Calculated properties

titanium niobium tantalum carbide Ti2NbTa2C5 (R3m), pressurized to 3 GPa | PBEsol | average DOS within approximately ±0.2 eV of the Fermi level: 0.300 states/eV per atom
bismuth tantalum selenide BiTaSe4 (Cmmm) | rSCAN | average DOS within approximately ±0.2 eV of the Fermi level: 0.167 states/eV per atom
HgSiSb2 (R3m), pressurized to 1.5 GPa | LDA | average DOS within approximately ±0.2 eV of the Fermi level: 0.364 states/eV per atom
Fe2CoAu (P4/mmm) | PBEsol | average DOS within approximately ±0.2 eV of the Fermi level: 1.003 states/eV per atom | ⟨vF⟩: 2.753 10⁵ m/s | spin polarization ratio near the Fermi energy: -67.86 % | max. atomic spin moment ms: 2.705 Bohr magnetons
barium titanium manganese oxide Ba2TiMnO6 (P4/mmm), with the lattice vectors of Sr2TiMnO6 | PBEsol (remark: doubtful) | average DOS within approximately ±0.2 eV of the Fermi level: 0.116 states/eV per atom | spin polarization ratio near the Fermi energy: 98.07 %
AuAg (Pmmn) | PW91+SOC | average DOS within approximately ±0.2 eV of the Fermi level: 0.297 states/eV per atom | ⟨vF⟩: 10.83 10⁵ m/s
WC-type HfS (P-6m2) | AM05 | average DOS within approximately ±0.2 eV of the Fermi level: 0.071 states/eV per atom
W3GeSi5 (Cm), (010) plane strained biaxially by -3%, remaining dimensions unchanged | PBE (remark: doubtful) | average DOS within approximately ±0.2 eV of the Fermi level: 0.085 states/eV per atom